Formula; Space group; Case; measured; Functional; Remark; Result
SiGe; P3m1; at 4 GPa; -; RPBE; -; average volume per atom 21 Å³/atom
Fe2Ni3; P-3m1; -3% biaxial strain in the (0001) plane; -; DFT-PBE; -; "lattice parameter a 2.434 Å; minimum distance from Ni to its nearest neighbors 2.434 Å"
orthorhombic TaLiO3; Cmcm, #63; -; TaLiO3 (R3c): smallest direct gap 4.9 eV (298 K); hybrid DFT (HSE06); -; calculated minimum vertical band gap 5.348 eV
Ga5AlP5Sb; P3m1; -; -; vdW-DF; doubtful: it includes the strain energy of another functional's geometry; formation enthalpy -0.3 eV atom⁻¹
Nb4AlC3; P63/mmc; -2.25% biaxial strain in the (11-20) plane, other dimensions held; -; DFT-PBE; -; "near-Fermi-level density of states (DOS, window half-width ≈ 0.4 eV) 0.289 states/eV per atom; ΔE vs. the undeformed cell 22.75 meV atom⁻¹; mean biaxial stress (tension positive) -12.88 GPa"
rhombohedral CuNi2Co; R3m, #160; +1.2% uniaxial strain parallel to [11-20]; -; DFT-PBE; -; average volume per atom 11 Å³/atom
orthorhombic SiTeO4; Cmmm, #65; at p = 20 GPa; -; PBE+D3(BJ); doubtful: the gap is so narrow that the bands may be crossed or inverted; calculated minimum vertical band gap 0.826 eV
tetragonal ScMg2PO2; I4/mmm, #139; at p = 16 GPa; -; DFT (r2SCAN); -; average volume per atom 12 Å³/atom
tetragonal MgSnS2; I4mm, #107; -; -; r²SCAN+rVV10; doubtful: it includes the strain energy of another functional's geometry; formation enthalpy -1.0 eV atom⁻¹
rutile SnO2; -; +0.5% biaxial strain parallel to (001); unstrained SnO2 (rutile, P42/mnm): highest zone-centre phonon 782 cm⁻¹ (single crystal, B2g); DFT (LDA); without LO-TO splitting; top zone-centre optical mode 736 1/cm
orthorhombic TiCdH3F3; Pmmm, #47; -1.2% uniaxial strain parallel to [010]; -; revPBE; -; "near-Fermi-level density of states (DOS, window half-width ≈ 0.2 eV) 0.114 states/eV per atom; spin polarisation of the electronic states near the Fermi level 70.72 %; largest atomic spin magnetic moment 0.379 μ_B"
purple plague (Al2Au); -; -1% uniaxial strain parallel to [111]; -; EAM (force field); -; "ΔE vs. the undeformed cell -0.903 meV atom⁻¹; uniaxial stress σ (positive in tension) 1.491 GPa"